Calculated properties

rock-salt MgS in Fm-3m, element: S | r2SCAN | mean screening shift of the S 2p3/2 core level 1.07 eV